diffusion of the pair of substitutional Cl and a vacancy on Rh sites along the Σ3 (112)[1-10] symmetric tilt grain boundary in CsCl-type RhAl was studied in RPBE (remark: not checked against measurements; a path might leave an antisite behind), where its migration barrier (along [11-1]) equals 4.12 eV, its migration barrier in the easiest direction minus the bulk's equals 0.54 eV and its migration barrier in the easiest direction minus the bulk's, plus the segregation energy equals -0.96 eV.